Computed values

According to DFT-r2SCAN, the point defect Sc_{Ta} in tetragonal TaNb4 [I4/m] (1 in 5) has a near-Fermi-level density of states (DOS, window half-width ≈ 0.4 eV) of 1.338 states/eV per atom.
At the DFT-PBEsol level, orthorhombic Hf2Au8Zn [Immm] shows a near-Fermi-level density of states (DOS, window half-width ≈ 0.4 eV) of 0.309 states/eV per atom.